DFT results

| Compound | System | Functional | Remark | Indium-115 quadrupolar coupling C_Q [MHz] |
|---|---|---|---|---|
| InGaZnO₄ (amorphous, low density, 5.53 g/cm³) | In atom (bonded to 5 O; 3.47 Å from the defect) at interstitial H (charge +1; as a hydroxyl; nearest metals Ga at 2.4 Å, In at 2.7 Å, Ga at 2.8 Å, Zn at 2.9 Å and In at 3.5 Å) | HSE06 on r2SCAN geometries | such values missed their lab check, which had only other elements; a learned potential made the glass | -274 |